Computed values

According to r2SCAN, Ge2Pt3 in Pnma, No. 62 has an imaginary dielectric function ε2 (interband only) at 3 eV of 14 and an imaginary dielectric function ε2 (interband only) at 5 eV of 9.5.
At the r2SCAN level, B4HfSc in Immm, No. 71 shows an imaginary dielectric function ε2 (interband only) at 0.5 eV of 11, an imaginary dielectric function ε2 (interband only) at 0.75 eV of 18, an imaginary dielectric function ε2 (interband only) at 1 eV of 8.9, an imaginary dielectric function ε2 (interband only) at 1.25 eV of 3.9, an imaginary dielectric function ε2 (interband only) at 1.5 eV of 3.4 and an imaginary dielectric function ε2 (interband only) at 2 eV of 9.6.
At the r2SCAN level, BRuV in P-62m, No. 189 shows an imaginary dielectric function ε2 (interband only) at 3 eV of 31 and an imaginary dielectric function ε2 (interband only) at 5 eV of 11.
According to r2SCAN, BaIn4Pd in Cmcm, No. 63 has an imaginary dielectric function ε2 (interband only) at 0.5 eV of 97, an imaginary dielectric function ε2 (interband only) at 0.75 eV of 58, an imaginary dielectric function ε2 (interband only) at 1 eV of 47, an imaginary dielectric function ε2 (interband only) at 1.25 eV of 39, an imaginary dielectric function ε2 (interband only) at 1.5 eV of 29 and an imaginary dielectric function ε2 (interband only) at 2 eV of 15.
According to r2SCAN, GaS2Sc6Te3 in C2/m, No. 12 has an imaginary dielectric function ε2 (interband only) at 3 eV of 7.5 and an imaginary dielectric function ε2 (interband only) at 5 eV of 7.2.
At the r2SCAN level, TiNb2Sb in Ama2 shows an imaginary dielectric function ε2 (interband only) at 3 eV of 18 and an imaginary dielectric function ε2 (interband only) at 5 eV of 9.0.
At the r2SCAN level, SrYIn2 in P4/mmm shows an imaginary dielectric function ε2 (interband only) at 3 eV of 8.0 and an imaginary dielectric function ε2 (interband only) at 5 eV of 3.9.
According to r2SCAN, Co4Au2Si7 in C2/m has an imaginary dielectric function ε2 (interband only) at 0.5 eV of 59, an imaginary dielectric function ε2 (interband only) at 0.75 eV of 26, an imaginary dielectric function ε2 (interband only) at 1 eV of 18, an imaginary dielectric function ε2 (interband only) at 1.25 eV of 14, an imaginary dielectric function ε2 (interband only) at 1.5 eV of 16 and an imaginary dielectric function ε2 (interband only) at 2 eV of 17.
According to r2SCAN, AgAl3Ge2Mg3 in P-62m, No. 189 has an imaginary dielectric function ε2 (interband only) at 0.5 eV of 17, an imaginary dielectric function ε2 (interband only) at 0.75 eV of 18, an imaginary dielectric function ε2 (interband only) at 1 eV of 21, an imaginary dielectric function ε2 (interband only) at 1.25 eV of 34, an imaginary dielectric function ε2 (interband only) at 1.5 eV of 36 and an imaginary dielectric function ε2 (interband only) at 2 eV of 38.
According to r2SCAN, Pt4Sc2SiSn in Amm2, No. 38 has an imaginary dielectric function ε2 (interband only) at 3 eV of 15 and an imaginary dielectric function ε2 (interband only) at 5 eV of 11.
According to r2SCAN, ZrNb2Ge in Cmcm has an imaginary dielectric function ε2 (interband only) at 3 eV of 18 and an imaginary dielectric function ε2 (interband only) at 5 eV of 11.
According to r2SCAN, CoMnTi4 in P4/mmm, No. 123 has an imaginary dielectric function ε2 (interband only) at 0.5 eV of 54, an imaginary dielectric function ε2 (interband only) at 0.75 eV of 34, an imaginary dielectric function ε2 (interband only) at 1 eV of 29, an imaginary dielectric function ε2 (interband only) at 1.25 eV of 30, an imaginary dielectric function ε2 (interband only) at 1.5 eV of 27 and an imaginary dielectric function ε2 (interband only) at 2 eV of 23.